Calculations on C$_{2}$H$_{8}$ClN$_{5}$O in P$\bar{1}$ ([001] axis strained by -4.5%, remaining dimensions unchanged) with optB86b-vdW (remark: doubtful) yield an electron effective mass of 4.85 mₑ.